Simulation summary

Compound, Symmetry, System, Functional, Remark, Specific surface energy [J m-2]
TiSnF6, Cc, (132) surface, r2SCAN, -, 0.2
CdIn, P4/nmm, (001) surface, r2SCAN+rVV10, -, 0.5
C4Na5S2, P-3m1, "(0001) surface, another cut of the same face", r2SCAN, -, 0.2
HfMoNb6Ti2, R-3m, (01-12) surface, r2SCAN, -, 2.1
Mg4N12OP6, I-43m, (321) surface, r2SCAN, may be polar, 2.4
BaRuGe3, I4mm, (100) surface, r2SCAN, -, 0.8
Hf4N8Sc3, C2/m, (010) surface, r2SCAN, -, 1.4
K2O3Sn2, I213, (100) surface, r2SCAN+rVV10, -, 0.7
Sc4ZrAu5, C2/m, (110) surface, r2SCAN, -, 1.3
CsIO3, R3m, (11-23) surface, r2SCAN+rVV10, -, 0.5
ScNb3O6, P6322, (0001) surface, r2SCAN, -, 1.6
CsO3P, P-421c, (100) surface, r2SCAN, -, 0.3
I6SnTl2, Fm-3m, (311) surface, r2SCAN, perhaps lowered by a distortion, 0.0
BeAl2SiN4, I-4, (102) surface, r2SCAN, -, 2.6
stannite Cu2CdGeSe4, I-42m, (001) surface, r2SCAN, -, 0.3
O26SbTa3Zr8, Pnc2, (101) surface, r2SCAN, -, 1.7
In2Pb2S5, C2/m, (100) surface, r2SCAN, -, 0.2
Al2As4BeSi, I-42m, (110) surface, r2SCAN, -, 0.9
C3GaTi4 MAX phase, -, (0001) surface, r2SCAN, -, 2.3
CaCu2Ga, Pnma, (211) surface, r2SCAN, -, 1.0
Ga2Ge2Ir2RuZn, Pnna, (012) surface, r2SCAN, perhaps lowered by a distortion, 1.7
ordered In0.875Al0.125P, F-43m, (311) surface, r2SCAN+rVV10, -, 1.1
AuPS4Zn, I-4, (001) surface, r2SCAN+rVV10, -, 0.5
Sc2Si2O7, P21/c, (011) surface, r2SCAN+rVV10, -, 1.4